Calculated properties

## BiCdBa<sub>6</sub>Sb (P-6, no. 174)
GGA-PBEsol results
formation energy from the elements: -0.63 eV atom⁻¹

## Fe<sub>4</sub>VHf<sub>3</sub> (P4/mmm, no. 123)
SevenNet-l3i5 (machine-learned potential) results
formation energy from the elements: -0.33 eV atom⁻¹

## Ni<sub>2</sub>Mg<sub>2</sub>Si<sub>3</sub> (C2/m, no. 12)
r²SCAN results
formation energy from the elements: -0.35 eV atom⁻¹

## Cd2Al2S4Se (P-3m1)
rev-vdW-DF2 results
formation energy from the elements: -0.88 eV atom⁻¹

## NiTiLa (Pnma, no. 62)
r²SCAN results
formation energy from the elements: -0.13 eV atom⁻¹

## VHf<sub>4</sub>CN<sub>4</sub> (I4mm, no. 107)
MACE-MPA-0 (machine-learned potential) results
formation energy from the elements: -1.53 eV atom⁻¹

## CuNb<sub>2</sub>CS<sub>2</sub> (P3m1, no. 156)
GGA-PBEsol results
formation energy from the elements: -0.82 eV atom⁻¹

## W2V2SSe7 (P3m1)
DFT-LDA results
remark: doubtful: it includes the strain energy of another functional's geometry
formation energy from the elements: -0.71 eV atom⁻¹

## GaRu<sub>8</sub> (I4/mmm, no. 139)
r²SCAN+rVV10 results
formation energy from the elements: 0.03 eV atom⁻¹

## CoNb (Pmma, no. 51)
GGA-PBEsol results
formation energy from the elements: -0.10 eV atom⁻¹

## Ru<sub>4</sub>CuNi<sub>2</sub>Pt (P4mm, no. 99)
vdW-DF-cx results
remark: doubtful: it includes the strain energy of another functional's geometry
formation energy from the elements: 0.22 eV atom⁻¹

## Ni<sub>2</sub>Sc<sub>3</sub>Mg (P4/mmm, no. 123)
TPSS results
remark: doubtful: it includes the strain energy of another functional's geometry
formation energy from the elements: -0.33 eV atom⁻¹

## Zn<sub>4</sub>S<sub>2</sub>SeTe (I-42m, no. 121)
PET-MAD-S 1.6 (machine-learned potential) results
formation energy from the elements: -0.84 eV atom⁻¹

## Pb2Sn2STe3 (Pmmm)
rSCAN results
remark: doubtful: it includes the strain energy of another functional's geometry
formation energy from the elements: -0.37 eV atom⁻¹

## AlCu<sub>4</sub>La<sub>5</sub> (P4/mmm, no. 123)
DFT-LDA results
remark: doubtful: it includes the strain energy of another functional's geometry
formation energy from the elements: -0.09 eV atom⁻¹

## Au<sub>4</sub>CaAs<sub>2</sub> (R-3m, no. 166)
SOGGA results
formation energy from the elements: -0.28 eV atom⁻¹

## Sn<sub>2</sub>Cd<sub>2</sub>MgSe<sub>5</sub> (R3m, no. 160), R3m atomic arrangement with 30% mixed pairs
GGA-PBEsol results
formation energy from the elements: -0.61 eV atom⁻¹

## Mo<sub>8</sub>Ta (I4/mmm, no. 139)
GGA-PBEsol results
formation energy from the elements: -0.06 eV atom⁻¹

## PdPt3Si4 (Cm)
DFT-LDA results
remark: doubtful: it includes the strain energy of another functional's geometry
formation energy from the elements: -0.71 eV atom⁻¹

## Co<sub>4</sub>FeCr<sub>3</sub> (P2<sub>1</sub>/m, no. 11)
r²SCAN results
remark: doubtful: a missing or small moment may come from starting with too little spin, or none
formation energy from the elements: 0.35 eV atom⁻¹

## Ga<sub>3</sub>Ti<sub>5</sub> (Cmmm, no. 65)
r²SCAN+SOC results
formation energy from the elements: -0.44 eV atom⁻¹

## TaNb3O8F4 (Pmm2)
r²SCAN results
formation energy from the elements: -3.15 eV atom⁻¹

## In<sub>6</sub>AsSb<sub>5</sub> (Pmm2, no. 25)
PET-OMAD-S (machine-learned potential) results
formation energy from the elements: -0.09 eV atom⁻¹

## LiIrNiGa (F-43m)
r²SCAN results
formation energy from the elements: -0.40 eV atom⁻¹

## FeCaC (P4/nmm, no. 129)
DFT-LDA results
remark: doubtful: it includes the strain energy of another functional's geometry
formation energy from the elements: -0.26 eV atom⁻¹

## AgHBr<sub>2</sub> (I4/mcm, no. 140)
DFT-LDA results
formation energy from the elements: -0.43 eV atom⁻¹

## CuNi<sub>6</sub>Ru (P4/mmm, no. 123)
GGA-PBEsol results
formation energy from the elements: 0.06 eV atom⁻¹

## Zr<sub>2</sub>Pr<sub>2</sub>O<sub>5</sub>S<sub>2</sub> (I4/mmm, no. 139)
MACE-MPA-0 (machine-learned potential) results
formation energy from the elements: -3.12 eV atom⁻¹

## GaAu (P2<sub>1</sub>/m, no. 11)
BLYP results
remark: doubtful: it includes the strain energy of another functional's geometry
formation energy from the elements: -0.08 eV atom⁻¹

## VTiHf<sub>4</sub> (Amm2, no. 38)
r²SCAN+rVV10 results
remark: doubtful: it includes the strain energy of another functional's geometry
formation energy from the elements: 0.08 eV atom⁻¹

## Au<sub>2</sub>AgCsSe<sub>2</sub> (C2/c, no. 15)
PBEsol+D3(BJ) results
remark: doubtful: it includes the strain energy of another functional's geometry
formation energy from the elements: -0.14 eV atom⁻¹

## Ag<sub>2</sub>LiPCl<sub>6</sub> (R3, no. 146)
r²SCAN-L results
remark: doubtful: it includes the strain energy of another functional's geometry
formation energy from the elements: -0.89 eV atom⁻¹